{"formula": "V2Nb", "sg": "P-3m1", "xc": "PET-OMat-S (machine-learned potential)", "remark": "without LO-TO splitting", "highest-frequency Γ mode without LO–TO splitting [cm-1]": 287}
{"formula": "tetragonal perovskite PbVO3", "case": "(110) in-plane biaxial strain of +0.8%", "xc": "PET-OMat-S (machine-learned potential)", "energy relative to the unstrained structure [meV atom⁻¹]": 0.789, "average in-plane stress (tensile positive) [GPa]": 1.059}
{"formula": "InGaSe2", "case": "free-standing 2D crystal, uniaxial Δa/a0 = +0.8%, with a the shortest lattice vector", "xc": "LDA", "remark": "doubtful", "ionization potential [eV]": 5.96}
{"formula": "MnSn3Te4", "sg": "Pm-3m", "xc": "PBE", "remark": "not the ground state", "ν (Hill average)": 0.247, "isotropic aggregate VP [km/s]": 3.559, "transverse wave speed cT in a polycrystalline solid [km/s]": 2.063, "Debye temperature derived from elastic moduli [K]": 217.1}
{"formula": "Al2B2N3As", "sg": "Pmm2", "xc": "PBEsol", "remark": "doubtful", "harmonic average of the effective mass of holes over crystal directions [m_0]": 0.396}
{"formula": "BaIrAgIn2", "sg": "I4mm", "xc": "SevenNet-0 (machine-learned potential)", "remark": "doubtful: it relaxed to a cell whose proportions differ from the given one's by over 8%", "ΔEf [eV/atom]": -0.30}
{"formula": "InSb2Ga3N6", "sg": "P31m", "xc": "PET-OMat-S (machine-learned potential)", "volume [Å³ per atom]": 14.9}
{"formula": "Ti4Al3C6", "sg": "P63/mmc", "xc": "PBEsol", "calculated band-gap energy [eV]": 0.00}
{"formula": "Cd2SnMgO4", "sg": "Pmm2", "xc": "PBE", "harmonic average of the effective mass of holes over crystal directions [m_0]": 2.676}
{"formula": "Ga8Te4Se3S", "sg": "P3m1", "xc": "PET-OMat-S+D3(BJ) (machine-learned potential)", "ΔEf [eV/atom]": -0.42}
{"formula": "Ti3CoSi3Ge", "sg": "Pm", "xc": "PET-OMat-S (machine-learned potential)", "incompressibility [GPa]": 140}
{"formula": "HfTaC2", "sg": "R-3m", "case": "[1-100] axis strained uniaxially by +1.6%", "xc": "PET-OMAD-S (machine-learned potential)", "volume [Å³ per atom]": 11.6}
{"formula": "GaAlSb2", "sg": "C2/m", "xc": "SCAN", "remark": "doubtful: it includes the strain energy of another functional's geometry", "ΔEf [eV/atom]": 0.05}
{"formula": "TiTa2NbC4", "sg": "R3m", "xc": "PBEsol", "ΔEf [eV/atom]": -0.75}
{"formula": "Cd5HgSe6", "sg": "P-3m1", "case": "at p = 2 GPa", "xc": "PBEsol", "volume [Å³ per atom]": 21.8}
{"formula": "CaSrF4", "sg": "R-3m", "xc": "PET-MAD-S 1.6 (machine-learned potential)", "remark": "without LO-TO splitting", "highest-frequency Γ mode without LO–TO splitting [cm-1]": 321}
{"formula": "In4P3As", "sg": "Cm", "case": "(001) in-plane biaxial strain of +1.5%", "xc": "r²SCAN", "volume [Å³ per atom]": 26.8}
{"formula": "Mo4S4SeTe3", "sg": "Pm", "case": "+1% biaxial strain in the (001) plane", "xc": "LDA", "me* [m_0]": 0.70}
{"formula": "Sc3In2N5", "sg": "I4/mmm", "case": "[001] axis strained uniaxially by +2.25%", "xc": "PBE", "volume [Å³ per atom]": 12.3}
{"formula": "silicon phosphide (SiP)", "case": "free-standing 2D crystal, using the GeP cell parameters", "xc": "PBEsol", "electron affinity [eV]": 4.24}
{"formula": "Zr2AsN2", "sg": "I4/mmm", "case": "at 2 GPa", "xc": "PBEsol", "wavenumber of the lowest-lying optical phonon at the Brillouin zone centre (negative if imaginary) [cm-1]": 42.43}
{"formula": "silver chloride (AgCl)", "sg": "P63mc", "xc": "MACE-MPA-0 (machine-learned potential)", "total energy with respect to the NaCl-type structure [meV atom⁻¹]": -25.29}
{"formula": "In2O2Te", "sg": "I4/mmm", "xc": "SevenNet-l3i5 (machine-learned potential)", "volume [Å³ per atom]": 17.4}
{"formula": "In2ScAlO6", "sg": "P4/mmm", "case": "at p = 10 GPa", "xc": "PBEsol", "lattice parameter along the a axis [Å]": 5.297, "unit-cell edge length c [Å]": 3.830, "density [g/cm3]": 6.142, "mean nearest-neighbor separation [Å]": 1.993, "⟨dNN⟩ (In site, 12-fold coordination) [Å]": 2.670}